{"compound": "monoclinic AgCoCuNi3Sn2", "space_group": "Pm, no. 6", "method": "hybrid DFT (HSE06)", "remark": "doubtful: it includes the strain energy of another functional's geometry", "energy of mixing from Ni3AgCu2Sn2 and Ni3AgCo2Sn2 in the Pm structure [meV/atom]": 13.27}